Ba₄MgRe₂O₁₂ (space group R3m) / DFT (r2SCAN) / volume: 14 Å³/atom
NaNi₂(SeO₄)₂(OH)·H₂O (space group Cm) / r²SCAN+U / electric field gradient V_zz at Na: -0.94 ×10²¹ V/m² / η_Q(Na): 0.73 / magnitude of the Na quadrupole coupling constant: 2.35 MHz / highest zero-field quadrupole resonance frequency of the Na nuclei: 1.28 MHz / electric field gradient V_zz at Ni: -5.72 ×10²¹ V/m² / η_Q(Ni): 0.69